First-principles data

At the r2SCAN on r2SCAN+rVV10 geometries level, the reaction La-O + H2O → La-OH + H-O of one molecule with one La-O bond in a-La2Hf2O7 (one La–O bond (2.42 Å, chosen for a low saddle-point energy), La under attack 6-fold coordinated by O, leaving O shared by 1 Hf and 2 La at 104° and 131° to the bond) (remark: not checked against measurements; a learned potential made the glass; other bonds change too; the search is unsure in glasses with a metal; the energy may include a settling of the glass) shows an energy of the molecule beside the bond before it reacts (relative to the free gas and the empty glass) of -0.77 eV.